Computed values

beryllium ferrite in Fd3̄m, #227 | r²SCAN | calculated min. direct gap: 0.52 eV
Dy₃Ga₂ in P4/mbm, #127, treated as non-magnetic | PBE | mass density: 8.24 g/cc | electronic DOS g(E_F): 0.89 per eV per atom
SrCuIO₆ in P2/m, #10 | r²SCAN | heat of formation: -1.07 eV/atom
U₂Pd₂Sn in P4/mbm, #127 | r²SCAN | rigidity modulus: 32 GPa | Young modulus: 87 GPa
CsTlHfO₃ in P4/nmm, #129 | HSE06 | calculated band gap E_g: 3.55 eV
FeZn in P4/mmm, #123 | r²SCAN | heat of formation: -0.01 eV/atom
ThSn₂S₄ in I4̄2d, #122 | r2SCAN+rVV10 | mass density: 6.14 g/cc | energy above the convex hull of competing phases: 138 meV/atom | cohesive energy E_c: 4.81 eV/atom
GdRhF₆ in R3̄, #148 | PBE | magnetic moment: 0.88 μB per atom
Ca₃FeO₄ in R3̄m, #166 | r2SCAN+U (remark: the magnetic order is undecided) | magnetic moment: 0.50 μB per atom
Eu₂Rh₅B₄ in Fmmm, #69 | r²SCAN | site magnetic moment (max.): 6.69 Bohr magnetons | magnetisation μ_0M: 1.01 T | absolute value of the spin polarization at E_F: 72 % | min(E_non-FM) − E_FM: 15 meV per magnetic atom
SrNiSbH in Pnma, #62 | r²SCAN | volume per atom: 18.6 Å3/atom
Cs₂RbI₃ in I4/mmm, #139 | HSE06 | calculated min. direct gap: 4.83 eV